DFT results

crystal	symmetry	method	real permittivity ε′ at 633 nm	Im(ε) at 633 nm
monoclinic Sr2LaNi4Ga2	C2/m	r²SCAN	-2.9	14
tetragonal LaMg4Pt2	P42/mnm	r²SCAN	-8.2	18
orthorhombic Y2AgSi3	Fmmm	r²SCAN	3.5	22
Sr2Pd3Ga4Si	P-4m2	r²SCAN	-8.8	16
rhombohedral Sr2Pt6AlB	R-3m	r²SCAN	-0.39	24
trigonal Sr2YSe3	P-3m1	r2SCAN+rVV10	1.1	0.88
tetragonal ScNi2Ag	P4/mmm	r²SCAN	-1.9	33
tetragonal SrCu4P2	P42/mnm	r²SCAN	8.3	18
RhAuIn2	P4/mmm	r²SCAN	-5.9	17
BaMnCuAs2	I-4m2	r²SCAN	8.4	6.1
Ti6SnSb	Pm-3	r²SCAN	-1.3	22
Nb3Ni3Rh2	Pmmm	r²SCAN	-1.6	37
rhombohedral Cr2CAs	R-3m	r²SCAN	5.4	31
U3Sb4	I-43d	r2SCAN+rVV10	9.1	20
Zr6IrZn5	Cmmm	r²SCAN	2.6	25
monoclinic V5W5Mo2	C2/m	r²SCAN	-1.1	26
SrMg3Rh	Pm-3m	r²SCAN	3.8	12
monoclinic Zr8Bi2S	C2/m	r²SCAN	3.5	21
monoclinic Sn6Te3Se2S	C2/m	r2SCAN+rVV10	-4.5	58
orthorhombic LaSbSe	Imm2	r2SCAN+rVV10	2.7	3.9
monoclinic Sc4GeAs2P	P2/m	r²SCAN	5.1	9.8
monoclinic Ag2Sb3S6	C2/m	r²SCAN	16	7.8
monoclinic Zr2Cu2P3	C2/m	r²SCAN	6.5	18
monoclinic Y4CNSe2	P2/m	r²SCAN	8.4	3.3